First-principles data

vdW-DF3-opt1 predicts that a (010) film of La2AgSi (about 9 Å thick (on the ordered crystal's own axes), with Li for the outermost Ag) has a density of states within about 0.2 eV of the Fermi level of 0.952 states/eV per atom.